DFT results

| formula | method | remark | contact angle [degrees] |
|---|---|---|---|
| Pt3Sn(111) on B-ended MoB2(0001) (rhombohedral MoB2 structure) | r²SCAN+rVV10 | - | 29 |
| YB6 (111) covered by Zn (0001) | r²SCAN+rVV10 | - | 5 |
| MoO2 (010) covered by Sb (0001) | r²SCAN+rVV10 | - | 63 |
| diamond-type C (001) covered by Au (001) | r²SCAN+rVV10 | this method failed its lab check | 36 |